cassiterite (SnO2), substitutional barium impurity at the tin site (Ba_Sn)
functional: DD-RSH-CAM
free-to-bound emission linewidth at 300 K (hole capture in charge state -1): 0.62 eV

tetragonal perovskite PbTiO3, zinc interstitial defect (Zn_i)
functional: hybrid DFT (HSE06)
remark: a lower state may be missing; this method missed its lab check on levels
free-to-bound emission linewidth at 300 K (hole capture in charge state +1): 0.67 eV

MgO, substitutional rhodium impurity at the magnesium site (Rh_Mg)
functional: hybrid DFT (HSE06)
free-to-bound emission linewidth at 300 K (hole capture in charge state 0): 0.82 eV

BN (F-43m), Sb on B's site
functional: DD-RSH-CAM
free-to-bound emission linewidth at 300 K (hole capture in charge state +1): 0.79 eV